DFT results

C10H6Cl2N2S2 in #2, under an applied pressure of 2 GPa / LDA / theoretical minimum direct band gap 2.353 eV